First-principles data

According to DFT (PBE), the (11-20) surface of CCdSiTe (space group P3m1, No. 156) (t_film = 5.8 Å) (remark: doubtful: the gap is so narrow that the bands may be crossed or inverted) has a theoretical smallest direct gap of 0.345 eV.
According to DFT (PBE), GaHfLi (space group P-6m2, No. 187) has a volume of 17.3 Å3/atom.